DFT results

With r2SCAN, we obtain for ErCu2Ge2 (I4/mmm) a ħω_p (intraband, unscreened) of 4.74 eV, a minimum unscreened plasma energy over polarizations of 4.34 eV, a lowest-energy plasmon of 16.50 eV, an interband absorption onset energy of 0.34 eV, a plasmonic quality factor −ε1/ε2 at 633 nm of 0.12 and a solar absorptance of an opaque sample of 44 %. With r2SCAN, we obtain for ScZrPt6 (P4/mmm) a ħω_p (intraband, unscreened) of 3.81 eV, a minimum unscreened plasma energy over polarizations of 3.69 eV, a lowest-energy plasmon of 12.47 eV, a solar absorptance of an opaque sample of 44 %, a visible light transmittance of a 10 nm film of 13 % and a width of the hyperbolic region of 0.00 eV. With r2SCAN, we obtain for Mg2Zn4Ga5 (Immm) a ħω_p (intraband, unscreened) of 7.55 eV, a minimum unscreened plasma energy over polarizations of 6.57 eV, a lowest-energy plasmon of 13.26 eV, a plasmonic quality factor −ε1/ε2 at 633 nm of 1.3, a solar absorptance of an opaque sample of 15 % and a visible light transmittance of a 10 nm film of 11 %. Calculations on PdCu5Ga2 (Pbam) with r2SCAN yield a ħω_p (intraband, unscreened) of 6.71 eV, a minimum unscreened plasma energy over polarizations of 6.47 eV, a plasmonic quality factor −ε1/ε2 at 633 nm of 0.73, a solar absorptance of an opaque sample of 25 %, a visible light transmittance of a 10 nm film of 31 % and a mean imaginary part of the interband dielectric function from 800 to 2500 nm of 31. With r2SCAN, we obtain for Y2B5 (P21/c) a ħω_p (intraband, unscreened) of 2.16 eV, a minimum unscreened plasma energy over polarizations of 1.97 eV, a lowest-energy plasmon of 17.80 eV, a solar absorptance of an opaque sample of 52 %, a visible light transmittance of a 10 nm film of 34 % and a width of the hyperbolic region of 0.00 eV. With r2SCAN, we obtain for Sr2BiO4 (Pbam) a ħω_p (intraband, unscreened) of 1.74 eV, a minimum unscreened plasma energy over polarizations of 1.20 eV, a lowest-energy plasmon of 1.12 eV, an interband absorption onset energy of 2.27 eV, an energy width of the transparent range above the plasmon of 1.16 eV and a solar absorptance of an opaque sample of 83 %. Calculations on Mg2GaSi (P21/m) with r2SCAN yield a ħω_p (intraband, unscreened) of 4.99 eV, a minimum unscreened plasma energy over polarizations of 3.98 eV, a lowest-energy plasmon of 14.12 eV, a solar absorptance of an opaque sample of 47 %, a visible light transmittance of a 10 nm film of 15 % and a width of the hyperbolic region of 0.07 eV. Calculations on SrBi2Cu2O4Te2 (I4/mmm) with r2SCAN+rVV10 yield a ħω_p (intraband, unscreened) of 2.74 eV, a minimum unscreened plasma energy over polarizations of 0.84 eV, a lowest-energy plasmon of 1.74 eV, an energy width of the transparent range above the plasmon of 0.00 eV, a solar absorptance of an opaque sample of 67 % and a visible light transmittance of a 10 nm film of 89 %. Calculations on Sr3Co2O7 (I4/mmm) with r2SCAN+U yield a ħω_p (intraband, unscreened) of 2.33 eV, a minimum unscreened plasma energy over polarizations of 0.56 eV, a lowest-energy plasmon of 3.34 eV, an energy width of the transparent range above the plasmon of 0.00 eV, a plasmonic quality factor −ε1/ε2 at 633 nm of 0.15 and a solar absorptance of an opaque sample of 62 %. With r2SCAN, we obtain for Ru5IrGa6 (Immm) a ħω_p (intraband, unscreened) of 6.47 eV, a minimum unscreened plasma energy over polarizations of 6.16 eV, a lowest-energy plasmon of 19.74 eV, a solar absorptance of an opaque sample of 38 %, a visible light transmittance of a 10 nm film of 44 % and a width of the hyperbolic region of 0.00 eV. Calculations on CaAu6Zn (P4/mmm) with r2SCAN yield a ħω_p (intraband, unscreened) of 5.27 eV, a plasmonic quality factor −ε1/ε2 at 633 nm of 1.1, a solar absorptance of an opaque sample of 31 %, a visible light transmittance of a 10 nm film of 36 %, a width of the hyperbolic region of 0.00 eV and a mean imaginary part of the interband dielectric function from 800 to 2500 nm of 43. With r2SCAN, we obtain for SrLa2Si2 (P4/mbm) a ħω_p (intraband, unscreened) of 1.90 eV, a lowest-energy plasmon of 12.48 eV, a solar absorptance of an opaque sample of 52 %, a visible light transmittance of a 10 nm film of 29 %, a width of the hyperbolic region of 0.00 eV and a mean imaginary part of the interband dielectric function from 800 to 2500 nm of 18. With r2SCAN, we obtain for Ca2Au2Ga3 (C2/m) a ħω_p (intraband, unscreened) of 4.76 eV, a minimum unscreened plasma energy over polarizations of 4.00 eV, a lowest-energy plasmon of 12.70 eV, a plasmonic quality factor −ε1/ε2 at 633 nm of 0.68, a solar absorptance of an opaque sample of 32 % and a visible light transmittance of a 10 nm film of 26 %. Calculations on Sc5HfN6 (C2/m) with r2SCAN yield a ħω_p (intraband, unscreened) of 4.32 eV, a minimum unscreened plasma energy over polarizations of 4.26 eV, a lowest-energy plasmon of 1.56 eV, an energy width of the transparent range above the plasmon of 0.99 eV, a solar absorptance of an opaque sample of 57 % and a visible light transmittance of a 10 nm film of 90 %. With r2SCAN, we obtain for Sr3Ag4Ga2 (C2/m) a ħω_p (intraband, unscreened) of 3.15 eV, a minimum unscreened plasma energy over polarizations of 2.37 eV, a lowest-energy plasmon of 8.62 eV, a plasmonic quality factor −ε1/ε2 at 633 nm of 0.62, a solar absorptance of an opaque sample of 34 % and a visible light transmittance of a 10 nm film of 33 %. Calculations on CaY3Au4 (R-3m) with r2SCAN yield a ħω_p (intraband, unscreened) of 5.00 eV, a minimum unscreened plasma energy over polarizations of 4.68 eV, a lowest-energy plasmon of 11.14 eV, a plasmonic quality factor −ε1/ε2 at 633 nm of 0.95, a solar absorptance of an opaque sample of 35 % and a visible light transmittance of a 10 nm film of 57 %.